Calculated properties

1. SnGe2Sb2Te6 (R3m): MS2 (remark: doubtful: the average over energy may be far from the value at the Fermi level itself, and can even change the other way) density of states within about 0.4 eV of the Fermi level 0.235 states/eV per atom